First-principles data

[hybrid DFT (HSE06)] rutile tin dioxide, substitutional yttrium on the tin site, charge 0, spin 1/2, about Cs symmetry, nucleus: Y with 6 O at 2.13 to 2.38 Å, part of the defect, 2.38 Å from the atom with the most spin: local spin population from Voronoi analysis = -0.005 electrons, s contribution to the site's PAW-sphere spin magnetisation = -0.001 electrons, p-orbital spin population in the atom's PAW sphere = -0.005 electrons, integrated d spin density inside the atomic PAW sphere = -0.006 electrons